Computed values

Sc5PtAu4 (#123), Mg on the Sc site (Mg_Sc) (site 2 of 3), 1 in 20
functional: PET-OMAD-S (machine-learned potential)
substitutional energy: 0.3 eV